First-principles data

When LiCu₇Sb₈F₄₈ (Fm-3m) is calculated with DFT-r2SCAN, the shear modulus of elasticity is 16 GPa and the modulus of elasticity is 44 GPa.
When HfSiS (P4/nmm) is calculated with r2SCAN+rVV10, the shear modulus of elasticity is 102 GPa and the modulus of elasticity is 248 GPa.
When RbAlSiO4 (Pna21) is calculated with DFT-r2SCAN, the shear modulus of elasticity is 31 GPa and the modulus of elasticity is 76 GPa.
When Zr₂O (P312) is calculated with DFT-PBEsol, the shear modulus of elasticity is 85 GPa and the modulus of elasticity is 217 GPa.
When Y₂InSe (P6₃/mmc) is calculated with r2SCAN+rVV10, the shear modulus of elasticity is 35 GPa and the modulus of elasticity is 89 GPa.
When NaH8BC4O4 (C2/c) is calculated with r2SCAN+rVV10, the shear modulus of elasticity is 7 GPa and the modulus of elasticity is 19 GPa.
When Lu₅In₄ (P6₃/mcm) is calculated with r2SCAN+rVV10, the shear modulus of elasticity is 39 GPa and the modulus of elasticity is 98 GPa.
When PbMn₂F₆ (Pnma) is calculated with r2SCAN+U, the shear modulus of elasticity is 24 GPa and the modulus of elasticity is 64 GPa.